formula  space group  system  theory  surface energy γ [J/m^2]
nickel niobium vanadium oxide NiNbVO6  C2/m  (021) face  DFT-r2SCAN  0.8
AlAsO4  P2/c  (11-1) face  DFT-r2SCAN  1.2
calcium silver iodide CaAgI3  R-3  (10-14) face  DFT-r2SCAN  0.1
TiTaRe2 intermetallic  Fm-3m  (311) face  DFT-r2SCAN  3.6